C4H4N2S2 (space group P21/c, No. 14) by r²SCAN+rVV10 -> distance to the next valence band 0.00 eV
GaO3Y (space group R-3c, No. 167) by r2SCAN -> distance to the next valence band 0.04 eV